Computed values

Task: estimate the r2SCAN meta-GGA result for tetragonal niobium molybdenum carbide (NbMoC) [P4/nmm].
Answer: mean atomic volume 13.0 Å³/atom

Q: What does rev-vdW-DF2 give for cubic CuO (cupric oxide) [Fm3̄m]?
A: The formation enthalpy is -0.60 eV atom⁻¹.
Experiment gives CuO (C2/c) a formation enthalpy of -156 kJ/mol (298 K).